Calculations on the (0001) facet of CoGaSn in R-3m (ISPIN = 1) with r²SCAN yield a work function of 4.5 eV. With r²SCAN, we obtain for CuSb in Pmma a density of 7.27 g/cm³, an energy above competing phases of 76 meV/atom, a cohesive energy of 3.14 eV/atom and a states at Fermi level of 0.27 per eV per atom.